compound  case  method  remark  result
non-crystalline SiO$_2$  one H2 molecule, most favorable site in one cell, center to nearest glass atom 3.22 Å before insertion, shortest contact after insertion 2.97 Å for H–O, no thermal motion  r²SCAN+rVV10  a learned potential made the glass  highest harmonic eigenfrequency of the guest with the glass immobilised 4360 cm⁻¹; ω$_{harm}$ of the guest (2nd highest mode, fixed host) 200 cm⁻¹; 3rd highest harmonic normal-mode frequency of the gas species with the glass network fixed 140 cm⁻¹
amorphous SiBCN (hydrogen content 8 at.%, cell composition Si$_{28}$B$_{24}$N$_{54}$C$_8$H$_{10}$)  one Ar atom, most favorable site in one cell, center to nearest glass atom 3.13 Å before insertion, shortest contact after insertion 3.15 Å for Ar–H, no thermal motion  r²SCAN+rVV10  the glass is a bond-switching model; bonds of the glass change; counted from a lower form of the glass  highest harmonic eigenfrequency of the guest with the glass immobilised 100 cm⁻¹; ω$_{harm}$ of the guest (2nd highest mode, fixed host) 80 cm⁻¹; 3rd highest harmonic normal-mode frequency of the gas species with the glass network fixed 50 cm⁻¹
OSG (SiCOH) with one methyl group per three Si atoms (modeled as Si$_{30}$C$_{10}$O$_{55}$H$_{30}$)  one NH3 molecule, most favorable site in one cell, center to nearest glass atom 2.8 Å before insertion, shortest contact after insertion 2.44 Å for H–O, no thermal motion  r²SCAN+rVV10  the glass is a bond-switching model  7th highest harmonic vibrational wavenumber of the guest in the rigid glass 260 cm⁻¹; 8th highest harmonic vibrational wavenumber of the guest in the rigid glass 210 cm⁻¹; 9th highest harmonic vibrational wavenumber of the guest in the rigid glass 130 cm⁻¹; 10th highest harmonic vibrational wavenumber of the guest in the rigid glass 110 cm⁻¹; 11th highest harmonic vibrational wavenumber of the guest in the rigid glass 80 cm⁻¹; 12th highest harmonic vibrational wavenumber of the guest in the rigid glass 70 cm⁻¹
amorphous Si$_{36}$N$_{22}$C$_{28}$H$_{54}$ (SiCN:H, [H] = 39 at.%)  one He atom, TS at the diffusion bottleneck of one supercell, ring containing 12 Si, 5 C and 7 N, centred 1.76 Å from the nearest atom of the undistorted network, closest approach He···H 1.93 Å  r²SCAN+rVV10  the glass is a bond-switching model  highest harmonic eigenfrequency of the guest with the glass immobilised 570 cm⁻¹; ω$_{harm}$ of the guest (2nd highest mode, fixed host) 190 cm⁻¹
amorphous SiOCN (hydrogen content 11 at.%, cell composition Si$_{40}$O$_{40}$N$_{18}$C$_{10}$H$_{14}$)  one NH3 molecule, most favorable site in one cell, center to nearest glass atom 2.4 Å before insertion, shortest contact after insertion 2.04 Å for H–O, no thermal motion  r²SCAN+rVV10  the glass is a bond-switching model  highest harmonic eigenfrequency of the guest with the glass immobilised 3530 cm⁻¹; ω$_{harm}$ of the guest (2nd highest mode, fixed host) 3490 cm⁻¹; 3rd highest harmonic normal-mode frequency of the gas species with the glass network fixed 3370 cm⁻¹; 4th highest harmonic vibrational wavenumber of the guest in the rigid glass 1630 cm⁻¹; 5th highest harmonic vibrational wavenumber of the guest in the rigid glass 1620 cm⁻¹; 6th highest harmonic vibrational wavenumber of the guest in the rigid glass 1300 cm⁻¹
fluorosilicate glass (SiOF) with 7% F (modelled as Si36F8O68)  one H2 molecule, at one cell's bottleneck, in a ring of 8 Si and 8 O atoms, centred 1.83 Å from the nearest atom of the undisturbed glass, closest contact H to F 2.09 Å, at the transition state  r²SCAN+rVV10  the glass is a bond-switching model  highest harmonic eigenfrequency of the guest with the glass immobilised 4480 cm⁻¹; ω$_{harm}$ of the guest (2nd highest mode, fixed host) 570 cm⁻¹; 3rd highest harmonic normal-mode frequency of the gas species with the glass network fixed 470 cm⁻¹; 4th highest harmonic vibrational wavenumber of the guest in the rigid glass 330 cm⁻¹; 5th highest harmonic vibrational wavenumber of the guest in the rigid glass 240 cm⁻¹
amorphous SiO2 with one OH group to six Si (modelled as Si36O75H6)  one NH3 molecule, at one cell's bottleneck, in a ring of 10 Si and 10 O atoms, centred 2.37 Å from the nearest atom of the undisturbed glass, closest contact H to O 1.88 Å, at the transition state  r²SCAN+rVV10  the glass is a bond-switching model; a lower path may be missing  7th highest harmonic vibrational wavenumber of the guest in the rigid glass 460 cm⁻¹; 8th highest harmonic vibrational wavenumber of the guest in the rigid glass 340 cm⁻¹; 9th highest harmonic vibrational wavenumber of the guest in the rigid glass 310 cm⁻¹; 10th highest harmonic vibrational wavenumber of the guest in the rigid glass 240 cm⁻¹; 11th highest harmonic vibrational wavenumber of the guest in the rigid glass 190 cm⁻¹
hydrogenated amorphous silicon nitride (SiN:H) with 20% H (modelled as Si44N62H26)  one H2O molecule, at one cell's bottleneck, in a ring of 9 Si and 9 N atoms, centred 1.7 Å from the nearest atom of the undisturbed glass, closest contact H to H 1.36 Å, at the transition state  r²SCAN+rVV10  the glass is a bond-switching model; for the intact gas, which may also react with the glass  7th highest harmonic vibrational wavenumber of the guest in the rigid glass 360 cm⁻¹; 8th highest harmonic vibrational wavenumber of the guest in the rigid glass 280 cm⁻¹
organosilicate glass (SiCOH) with CH2 as a quarter of its bridges (modelled as Si32C16O48H32)  one CO2 molecule, at one cell's lowest site, centred 3.02 Å from the nearest atom of the undisturbed glass, closest contact O to H 2.64 Å, at rest  r²SCAN+rVV10  the glass is a bond-switching model  highest harmonic eigenfrequency of the guest with the glass immobilised 2410 cm⁻¹; ω$_{harm}$ of the guest (2nd highest mode, fixed host) 1350 cm⁻¹; 3rd highest harmonic normal-mode frequency of the gas species with the glass network fixed 640 cm⁻¹; 4th highest harmonic vibrational wavenumber of the guest in the rigid glass 640 cm⁻¹; 5th highest harmonic vibrational wavenumber of the guest in the rigid glass 90 cm⁻¹; 6th highest harmonic vibrational wavenumber of the guest in the rigid glass 70 cm⁻¹
non-crystalline Al$_2$O$_3$  one H2O molecule, most favorable site in one cell, center to nearest glass atom 2 Å before insertion, shortest contact after insertion 1.42 Å for H–O, no thermal motion  r²SCAN+rVV10  a learned potential made the glass; for the intact gas, which may also react with the glass  7th highest harmonic vibrational wavenumber of the guest in the rigid glass 590 cm⁻¹; 8th highest harmonic vibrational wavenumber of the guest in the rigid glass 390 cm⁻¹; 9th highest harmonic vibrational wavenumber of the guest in the rigid glass 250 cm⁻¹
non-crystalline Si$_4$O$_5$N$_2$  one NO molecule, at one cell's bottleneck, in a ring of 7 Si, 2 N and 5 O atoms, centred 1.81 Å from the nearest atom of the undisturbed glass, closest contact N to O 2.17 Å, at the transition state  r²SCAN+rVV10  a learned potential made the glass; the search can miss sites where the gas takes an electron or reacts  highest harmonic eigenfrequency of the guest with the glass immobilised 1900 cm⁻¹; ω$_{harm}$ of the guest (2nd highest mode, fixed host) 370 cm⁻¹; 3rd highest harmonic normal-mode frequency of the gas species with the glass network fixed 370 cm⁻¹; 4th highest harmonic vibrational wavenumber of the guest in the rigid glass 240 cm⁻¹; 5th highest harmonic vibrational wavenumber of the guest in the rigid glass 200 cm⁻¹
hydrogen-free silicon oxycarbide glass with 9 atomic percent carbon (simulated as Si$_{42}$C$_{10}$O$_{64}$)  one HCl molecule, saddle point at a single cell's diffusion bottleneck, in an Si7O7 ring, centered 2.33 Å from the closest atom of the guest-free glass, closest contact d(H–O) = 2.19 Å  r²SCAN+rVV10  the glass is a bond-switching model; for the intact gas, which may also react with the glass  highest harmonic eigenfrequency of the guest with the glass immobilised 2920 cm⁻¹; ω$_{harm}$ of the guest (2nd highest mode, fixed host) 360 cm⁻¹; 3rd highest harmonic normal-mode frequency of the gas species with the glass network fixed 280 cm⁻¹; 4th highest harmonic vibrational wavenumber of the guest in the rigid glass 250 cm⁻¹; 5th highest harmonic vibrational wavenumber of the guest in the rigid glass 150 cm⁻¹
amorphous TiO2  one H2 molecule, at one cell's lowest site, centred 2.49 Å from the nearest atom of the undisturbed glass, closest contact H to O 2.33 Å, at rest  r²SCAN+rVV10  a learned potential made the glass  highest harmonic eigenfrequency of the guest with the glass immobilised 4310 cm⁻¹; ω$_{harm}$ of the guest (2nd highest mode, fixed host) 570 cm⁻¹; 3rd highest harmonic normal-mode frequency of the gas species with the glass network fixed 540 cm⁻¹; 4th highest harmonic vibrational wavenumber of the guest in the rigid glass 500 cm⁻¹; 5th highest harmonic vibrational wavenumber of the guest in the rigid glass 470 cm⁻¹; 6th highest harmonic vibrational wavenumber of the guest in the rigid glass 390 cm⁻¹
hydrogenated amorphous SiC with 42 atomic percent hydrogen (simulated as Si$_{40}$C$_{44}$H$_{60}$)  one triplet O2 molecule, in the transition state at the diffusion bottleneck of one model cell, within a ring of 9 silicon and 9 carbon atoms, centred 1.55 Å from the nearest atom of the undistorted glass, with a closest contact of 1.79 Å between O and H  r²SCAN+rVV10  the glass is a bond-switching model; the search can miss sites where the gas takes an electron or reacts  highest harmonic eigenfrequency of the guest with the glass immobilised 1490 cm⁻¹; ω$_{harm}$ of the guest (2nd highest mode, fixed host) 340 cm⁻¹; 3rd highest harmonic normal-mode frequency of the gas species with the glass network fixed 220 cm⁻¹; 4th highest harmonic vibrational wavenumber of the guest in the rigid glass 180 cm⁻¹; 5th highest harmonic vibrational wavenumber of the guest in the rigid glass 130 cm⁻¹
non-crystalline Zr$_2$Al$_2$O$_7$  one He atom, at one cell's bottleneck, in a ring of 2 Al, 2 Zr and 4 O atoms, centred 1.34 Å from the nearest atom of the undisturbed glass, closest contact He to Al 1.83 Å, at the transition state  r²SCAN+rVV10  a learned potential made the glass; bonds of the glass change  highest harmonic eigenfrequency of the guest with the glass immobilised 860 cm⁻¹; ω$_{harm}$ of the guest (2nd highest mode, fixed host) 620 cm⁻¹
low-k organosilicate glass (SiCOH) with a 2:3 CH3:Si ratio (Si$_{27}$C$_{18}$O$_{45}$H$_{54}$ supercell)  one triplet O2 molecule, TS geometry at one supercell's bottleneck, centred 1.81 Å from the nearest atom of the empty host, with a closest O–H contact of 2.43 Å  r²SCAN+rVV10  the glass is a bond-switching model; the search can miss sites where the gas takes an electron or reacts; what the saddle joins is unconfirmed; the top is approximate, as no saddle converged  highest harmonic eigenfrequency of the guest with the glass immobilised 1630 cm⁻¹; ω$_{harm}$ of the guest (2nd highest mode, fixed host) 160 cm⁻¹; 3rd highest harmonic normal-mode frequency of the gas species with the glass network fixed 140 cm⁻¹; 4th highest harmonic vibrational wavenumber of the guest in the rigid glass 120 cm⁻¹; 5th highest harmonic vibrational wavenumber of the guest in the rigid glass 40 cm⁻¹
hydrogen-containing amorphous carbon (36 at.% H, cell formula C$_{96}$H$_{54}$)  one triplet O2 molecule, most favorable site in one cell, center to nearest glass atom 2.58 Å before insertion, shortest contact after insertion 2.51 Å for O–H, no thermal motion  r²SCAN+rVV10  the glass is a bond-switching model; the search can miss sites where the gas takes an electron or reacts  highest harmonic eigenfrequency of the guest with the glass immobilised 1460 cm⁻¹; ω$_{harm}$ of the guest (2nd highest mode, fixed host) 110 cm⁻¹; 3rd highest harmonic normal-mode frequency of the gas species with the glass network fixed 90 cm⁻¹; 4th highest harmonic vibrational wavenumber of the guest in the rigid glass 80 cm⁻¹; 5th highest harmonic vibrational wavenumber of the guest in the rigid glass 50 cm⁻¹
borophosphosilicate glass with three B and two P to 14 Si (modelled as Si28B6P4O75)  one Ne atom, at one cell's lowest site, centred 3.05 Å from the nearest atom of the undisturbed glass, closest contact Ne to O 3.05 Å, at rest  r²SCAN+rVV10  the glass is a bond-switching model  highest harmonic eigenfrequency of the guest with the glass immobilised 60 cm⁻¹; ω$_{harm}$ of the guest (2nd highest mode, fixed host) 60 cm⁻¹; 3rd highest harmonic normal-mode frequency of the gas species with the glass network fixed 30 cm⁻¹
amorphous Si$_{46}$N$_{32}$C$_{26}$H$_{28}$ (SiCN:H, [H] = 21 at.%)  one NO molecule, TS at the diffusion bottleneck of one supercell, ring containing 11 Si, 7 C and 4 N, centred 1.89 Å from the nearest atom of the undistorted network, closest approach O···H 2.05 Å  r²SCAN+rVV10  the glass is a bond-switching model; the search can miss sites where the gas takes an electron or reacts; for the intact gas, which may also react with the glass  highest harmonic eigenfrequency of the guest with the glass immobilised 1880 cm⁻¹; ω$_{harm}$ of the guest (2nd highest mode, fixed host) 290 cm⁻¹; 3rd highest harmonic normal-mode frequency of the gas species with the glass network fixed 190 cm⁻¹; 4th highest harmonic vibrational wavenumber of the guest in the rigid glass 110 cm⁻¹; 5th highest harmonic vibrational wavenumber of the guest in the rigid glass 80 cm⁻¹
non-crystalline GeS$_2$  one Ar atom, most favorable site in one cell, center to nearest glass atom 3.58 Å before insertion, shortest contact after insertion 3.61 Å for Ar–S, no thermal motion  r²SCAN+rVV10  a learned potential made the glass  highest harmonic eigenfrequency of the guest with the glass immobilised 40 cm⁻¹; ω$_{harm}$ of the guest (2nd highest mode, fixed host) 30 cm⁻¹
organosilicate glass (SiCOH) with CH3/Si = 1 (Si$_{22}$C$_{22}$O$_{33}$H$_{66}$ model)  one CH4 molecule, lowest-energy interstitial site of one cell, centre 2.48 Å from the nearest pristine host atom, shortest nonbonded contact H···H 2.23 Å, static configuration  r²SCAN+rVV10  the glass is a bond-switching model  highest harmonic eigenfrequency of the guest with the glass immobilised 3150 cm⁻¹; ω$_{harm}$ of the guest (2nd highest mode, fixed host) 3140 cm⁻¹; 3rd highest harmonic normal-mode frequency of the gas species with the glass network fixed 3130 cm⁻¹; 4th highest harmonic vibrational wavenumber of the guest in the rigid glass 3010 cm⁻¹; 5th highest harmonic vibrational wavenumber of the guest in the rigid glass 1550 cm⁻¹; 6th highest harmonic vibrational wavenumber of the guest in the rigid glass 1540 cm⁻¹
glassy phosphosilicate network of composition Si$_{32}$P$_4$O$_{74}$ with 0.125 P atoms per Si  one CH4 molecule, transition state at the bottleneck of one cell, in a ring of 9 Si, 1 P and 10 O atoms, centered 2.12 Å from the nearest atom of the unperturbed glass, shortest contact H–O 2.07 Å  r²SCAN+rVV10  the glass is a bond-switching model  highest harmonic eigenfrequency of the guest with the glass immobilised 3250 cm⁻¹; ω$_{harm}$ of the guest (2nd highest mode, fixed host) 3250 cm⁻¹; 3rd highest harmonic normal-mode frequency of the gas species with the glass network fixed 3190 cm⁻¹; 4th highest harmonic vibrational wavenumber of the guest in the rigid glass 3070 cm⁻¹; 5th highest harmonic vibrational wavenumber of the guest in the rigid glass 1610 cm⁻¹; 6th highest harmonic vibrational wavenumber of the guest in the rigid glass 1570 cm⁻¹
non-crystalline Ta$_2$O$_5$  one He atom, saddle point at a single cell's diffusion bottleneck, in an Ta5O5 ring, centered 1.8 Å from the closest atom of the guest-free glass, closest contact d(He–O) = 2.06 Å  r²SCAN+rVV10  a learned potential made the glass; the barrier is only a lower bound for its path  highest harmonic eigenfrequency of the guest with the glass immobilised 760 cm⁻¹; ω$_{harm}$ of the guest (2nd highest mode, fixed host) 440 cm⁻¹
non-crystalline Al$_2$SiO$_5$  one N2 molecule, most favorable site in one cell, center to nearest glass atom 2.39 Å before insertion, shortest contact after insertion 2.24 Å for N–Al, no thermal motion  r²SCAN+rVV10  a learned potential made the glass; bonds of the glass change  highest harmonic eigenfrequency of the guest with the glass immobilised 2480 cm⁻¹; ω$_{harm}$ of the guest (2nd highest mode, fixed host) 290 cm⁻¹; 3rd highest harmonic normal-mode frequency of the gas species with the glass network fixed 270 cm⁻¹; 4th highest harmonic vibrational wavenumber of the guest in the rigid glass 190 cm⁻¹; 5th highest harmonic vibrational wavenumber of the guest in the rigid glass 190 cm⁻¹; 6th highest harmonic vibrational wavenumber of the guest in the rigid glass 130 cm⁻¹